1. α-cristobalite SiO2(101) with 4.9 single silanols per nm², band of the antisymmetric N-C stretch of CH3 bonded to N (mixed with the rock of CH3 bonded to N; the lower in wavenumber of 2 such; one mode per cell) at the reacting site after the step O-SiMe3* + ZrCp(NMe2)3 → O-Zr(C5H5)(NMe2)2* + SiMe3(NMe2) (earlier: SiMe3(NMe2) binds at O-H and loses NMe2 as HNMe2), 1.6 nm² cell: r2SCAN+rVV10 (remark: the product may have lower forms) d_avg of the bonds involved in the stretching mode 1.460 Å, bond-projected interatomic force constant in Cartesian coordinates 19.1 eV/Å², relative contribution of the named vibration to the band 53 %